Simulation summary

Calculations on orthorhombic Mg₂ZnO₃(010) in Ama2 (7.9 Å thick layer) with HISS yield an ionization energy of 7.31 eV.
Calculations on a 2D form of monoclinic Zr₂TiS₄Se₂ in Cm (1-layer) with HSE06+D3(BJ) (remark: doubtful) yield an ionization energy of 6.39 eV.
Calculations on a 2D form of monoclinic ordered HfSe₁.₅Te₀.₅ in Pm (1-layer) with mBEEF yield an ionization energy of 5.39 eV.
With HISS, we obtain for monoclinic Pb₄CdTe₅(100) in C2/m (3.9 Å thick layer) an ionization energy of 4.85 eV.
Calculations on a 2D form of monoclinic Ga₃TeSeS in Cm (thickness of 2 layers) with MS1 (remark: doubtful) yield an ionization energy of 5.01 eV.
Calculations on the (010) surface of Ga3Al2NP4 in Cm (7.5 Å film) with DFT (LDA) yield an ionization energy of 5.74 eV.
Calculations on orthorhombic SrHN(110) in Pnma (10.4 Å thick layer) with DFT-r2SCAN yield an ionization energy of 3.05 eV.
Calculations on As_{S} (site 3 of 3) in a sheet of In₂S₃ (on 1 of 12 sublattice sites) with DFT-PBEsol (remark: doubtful) yield an ionization energy of 5.89 eV.
Calculations on tetragonal BaSr₂CaSb₂O(100) in I4mm (9.9 Å thick layer) with DFT-PBEsol yield an ionization energy of 2.55 eV.
With SCAN, we obtain for cubic AcOH(110) in F-43m (8.3 Å thick layer) an ionization energy of 4.37 eV.
Calculations on a 2D form of rhombohedral RaGa₂Br₆ in R3 (thickness of 2 layers) with r2SCAN+D3(BJ) (remark: doubtful) yield an ionization energy of 7.02 eV.
Calculations on the (10-11) surface of A-type Y2O3 in P-3m1 (5.5 Å film) with DFT-r2SCAN yield an ionization energy of 2.97 eV.
With DFT-HSE06, we obtain for tetragonal Ag₂AlBO₄(100) in I-4 (12.0 Å thick layer) an ionization energy of 6.02 eV.
Calculations on V_{Se}× in a sheet of BSe (supercell of 36 atoms) with DFT-PBEsol yield an ionization energy of 4.60 eV.
Calculations on monoclinic AlBiS₂(110) in P2/c (9.6 Å thick layer) with r2SCAN+SOC yield an ionization energy of 5.58 eV.
With DFT-r2SCAN, we obtain for a (001) slab of PbF₃ (approx. thickness 9 Å, Br instead of the outermost F) an ionization energy of 7.75 eV.
Calculations on cubic SiN₂(110) in Pa-3 (6.3 Å thick layer) with DFT-r2SCAN yield an ionization energy of 5.82 eV.
Calculations on LiScSi₂O₆ clinopyroxene(001) in C2/c (7.5 Å thick layer) with DFT-r2SCAN yield an ionization energy of 6.12 eV.
With DFT-r2SCAN, we obtain for tetragonal Zr₂PtGe₂(100) in P4/mbm (6.5 Å thick layer) an ionization energy of 3.81 eV.
With HISS, we obtain for rhombohedral ordered Hg₀.₄Zn₀.₆Se₀.₂Te₀.₈(11-20) in R3m (6.5 Å thick layer) an ionization energy of 5.92 eV.
Calculations on a 2D form of hexagonal ordered In₀.₅Ga₀.₅S in P6₃mc (1-layer) with r2SCAN+D4 (remark: doubtful) yield an ionization energy of 6.79 eV.
Calculations on a 2D form of orthorhombic MnTeMoO₆ in P2₁2₁2 (thickness of 2 layers) with DFT-HSE06 (remark: not the ground state) yield an ionization energy of 7.53 eV.
With TASK, we obtain for trigonal Cs₂LiIrBr₆(11-20) in P-3m1 (11.2 Å thick layer) an ionization energy of 5.35 eV.
Calculations on 2H-Si(10-11) (4.4 Å thick hydrogen-passivated film) with DFT-PBEsol yield an ionization energy of 5.07 eV.
With DFT-PBEsol, we obtain for hexagonal SrHOBr(11-20) in P6₃mc (4.1 Å thick layer) an ionization energy of 6.19 eV.
Calculations on a sheet of AgP2VS6 with TASK (remark: not the ground state) yield an ionization energy of 6.14 eV.
Calculations on the (001) surface of CoGeO3 in C2/c (4.9 Å film) with DFT-HSE06 yield an ionization energy of 7.23 eV.
Calculations on rhombohedral ordered In₀.₂₅Al₀.₇₅P₀.₇₅Sb₀.₂₅(11-20) in R3m (10.1 Å thick layer) with DFT (LDA) yield an ionization energy of 5.20 eV.
With DFT-r2SCAN, we obtain for tetragonal ordered CuIn₀.₅Al₀.₅Te₂(100) in I-42m (9.1 Å thick layer) an ionization energy of 4.73 eV.
With PBEsol+U, we obtain for 2H-CuAlO₂(10-10) (4.9 Å thick layer) an ionization energy of 5.13 eV.
Calculations on a (001) slab of CaO₂ (film thickness ~14 Å) with DFT-r2SCAN yield an ionization energy of 4.09 eV.
Calculations on rhombohedral ordered Cd₀.₈Hg₀.₂S₀.₄Se₀.₆(11-20) in R3m (4.2 Å thick layer) with DFT-r2SCAN yield an ionization energy of 5.95 eV.